Tl2Ag2HfSe4 (C2/m)
functional: r2SCAN+rVV10
n(Tl 6s) per atom summed over filled states: 1.9
centre of gravity of the occupied Tl 6s states with respect to the top of the valence band: -4.97 eV
n(Tl 6p) per atom summed over filled states: 1.0
n(Ag 4d) per atom summed over filled states: 9.8
centre of gravity of the occupied Ag 4d states with respect to the top of the valence band: -4.21 eV
n(Hf 5d) per atom summed over filled states: 2.6

Cu6ZnAl2 (C2/c)
functional: r2SCAN
average volume per atom: 12.3 Å³/atom

TlAgHgS2 (C2/m)
functional: r2SCAN + spin-orbit coupling
valence-band spin-splitting energy: 0.00 meV
valence-band spin-splitting constant: 0.00 eV Å
CB spin splitting: 0.00 meV
k-linear conduction-band spin-splitting coefficient: 0.00 eV Å

Pd5AuBi4 (I4)
functional: r2SCAN
remark: elastically unstable
elastic stiffness constant C16: -28.9 GPa